ZrHfN2 in P3m1 by DFT-PBEsol => calculated bandgap 0.00 eV